Crystal; Case; Theory; Remark; Result
adsorbate-free Ta (110) facet; O atom (bonded to H and C, and to 2 Ta of the surface) of intact adsorbed acetic acid, coverage = 0.81/nm2; PBEsol ΔSCF on r2SCAN+rVV10 geometries; "not checked against measurements; at best metastable, as a reacted form is lower"; core-level O 1s binding-energy shift (relative to O bonded to H and C in gaseous AcOH, after adding the adsorbate-free surface's work function) -1.05 eV
wet-chemical oxidation of the Ge-Ge bond in a Ge(OH)F2-GeH3 cluster representing germanium by aqueous PAA (peracetic acid); stepwise oxidative pathway, 1 M etchant, 3 added explicit waters; ωB97M-V/C-PCM//B3LYP-D4; "this method missed its lab check; the change with temperature is unreliable; B3LYP-D4 and ωB97M-V disagree, so the saddle may be misplaced; ωB97M-V's barriers for Ge and SiGe are far above those from measured etch rates"; log10 of the Eyring rate per bond in s⁻¹ (80 °C, 1 mol/L of etchant) -3.5
amorphous ternary oxide containing indium and zinc in a mole ratio of 1 to 2; Zn atom (bonded to 4 O at 1.94 to 2.05 Å) (the lower in coupling of 2 such), defect-free quenched configuration #5; r2SCAN; "such values missed their lab check; a learned potential made the glass"; "quadrupole coupling C_Q of ⁶⁷Zn -20.0 MHz; field-gradient asymmetry η 0.74"
a shorted capacitor of wurtzite Al0.67Sc0.33N (0001) between Ti-ended TiN(111) electrodes; 8 cation planes thick, ordered alloy with zigzag chains of the rarer cation, rock-salt TiN strained to fit the film, abrupt single-domain model, with Ru in place of the metal of the electrode's first plane at its top interface, polarized toward the top interface; r2SCAN+rVV10; "the same calculation in HSE06 missed its lab check; the electrode is strained by up to 5.6%"; "electron barrier (interface that the polarization points away from) 0.66 eV; electron barrier (interface that the polarization points toward) 1.77 eV; hole barrier (interface that the polarization points away from) 2.69 eV; hole barrier (interface that the polarization points toward) 1.58 eV"